Calculated properties

| compound | space group | method | magnetic moment [μB per atom] |
|---|---|---|---|
| YRh2Zn3 intermetallic | P6/mmm, No. 191 | r2SCAN+rVV10 | 0.00 |